Calculated properties

Formula  Symmetry  Method  Static refractive index n(0)  ε_∞  Refractive index n (λ = 589 nm)  Δn(λ → ∞)  Birefringence Δn at 589 nm  Threshold energy for direct absorption of 1 per micrometer [eV]
Ti2ON2  P1  r2SCAN shifted to the HSE06 gap  3.00  8.97  3.32  0.043  0.058  2.62